PbLi$_3$Sb$_3$Te$_7$ (R3) / r²SCAN / atomic volume 30.0 Å3/atom
calcium titanium oxide (01-12) surface (R-3) / r²SCAN / ionization potential 5.70 eV
vanadium disilicide (310) surface (Ccce) / r²SCAN / surface formation energy 2.18 J/m^2
ZnAl2SiN4 (P-42m) / r²SCAN / density 4.10 g cm⁻³ / formation energy with respect to competing phases 60 meV/atom / energy of cohesion 5.30 eV atom⁻¹
hafnium mononitride (P6$_3$/mmc), wavelength: 1000, thickness: 10 / r²SCAN / CIELAB a* 0.00 / colour coordinate b* 8 / chroma √(a*² + b*²) 8 / solar absorption efficiency of a flat surface 41 % / T$_{vis}$ (daylight, 10 nm thick film) 23 % / hyperbolic bandwidth 0.00 eV
Ni$_2$PaDyB$_8$ (Pmc2$_1$) / r²SCAN / highest Γ-point phonon frequency without LO–TO splitting 906 cm⁻¹ / lowest optical phonon frequency 78 cm⁻¹ / root mean square phonon frequency ω$_{rms}$ 490 cm⁻¹
tetragonal Tb$_2$InGe$_2$ (P4/mbm) / r²SCAN / density 8.43 g cm⁻³ / formation energy with respect to competing phases -6 meV/atom / total density of states (TDOS) at E$_F$ 0.44 per eV per atom
P4S6 (F-43m) / r2SCAN+rVV10 / B$_0$ 10 GPa
VTiSi$_4$ (F222) / PBEsol / formation enthalpy -0.61 eV atom⁻¹
Mo$_3$Ta (P4/mmm), spin-orbit: if heavy / the Boltzmann equation for a metal (r2SCAN, scaled by Ziman's formula, with PBEsol's spin-orbit correction) / phonon contribution to the resistivity at 77 K from Ziman's formula with the r2SCAN functional and any spin-orbit coupling (SOC) correction 0.55 micro-ohm cm
SnGa$_4$Te$_9$ (P4), temperature: 600, bands: hse06, carriers: electrons, doping: 19 / AMSET without the carriers' screening of phonons (r2SCAN's bands fitted to HSE06's, with spin-orbit coupling) / Seebeck coefficient calculated with AMSET at 600 K and an electron concentration of 10¹⁹ cm⁻³ -252 μV K⁻¹ / peak n-type thermoelectric power factor S²σ at 600 K from AMSET 11.5 μW/(cm K²) / maximum n-type power factor along the best axis at 600 K (AMSET) 16.9 μW/(cm K²) / n-type power factor anisotropy at 600 K (AMSET, best-axis peak over worst-axis value at the same doping) 2.0 / maximum n-type thermoelectric figure of merit at 600 K for an assumed κ$_L$ 0.49
Bi$_{28}$Sn$_{11}$Sr$_{28}$K$_4$ (P222) / r2SCAN+rVV10 / density 5.88 g cm⁻³ / formation energy with respect to competing phases 73 meV/atom / energy of cohesion 3.14 eV atom⁻¹
BiTe$_2$ (C2/m) / r2SCAN+rVV10 / formation enthalpy -0.18 eV atom⁻¹
PbTi2O5 (Pbam) / r²SCAN / density 6.24 g cm⁻³ / formation energy with respect to competing phases 29 meV/atom / energy of cohesion 6.11 eV atom⁻¹
CaGe2S2 (R-3m) / r2SCAN+rVV10 / formation enthalpy -1.10 eV atom⁻¹
Ta$_2$Bi$_4$SrO$_{11}$Te (Pmc2$_1$) / r²SCAN / net magnetization 0.00 μB per atom
AcCsS$_2$ (R-3m) / r2SCAN+rVV10 / net magnetization 0.00 μB per atom
Pd3ZnIn4 (Im-3m) / r2SCAN+rVV10 / formation enthalpy -0.38 eV atom⁻¹
Ag$_5$YBa$_2$S$_6$ (C2/m) / r²SCAN / net magnetization 0.00 μB per atom
Pb$_3$Tm$_5$Ge (C2/m) / r²SCAN / rigidity modulus 34 GPa / tensile modulus 87 GPa
Cu$_3$CaO$_4$ (Pm-3n) / r2SCANh / net magnetization 0.00 μB per atom
AgSi$_2$P$_3$ (Cc) / r2SCAN+rVV10 / atomic volume 19.2 Å3/atom
RhSc$_6$N$_4$ (I4/mmm) / r2SCAN, quasi-harmonic to first order / average Grüneisen parameter at 300 K (r2SCAN) 1.53
Nb3PoBr3Cl4 (P3m1) / r2SCAN+rVV10 / B$_0$ 25 GPa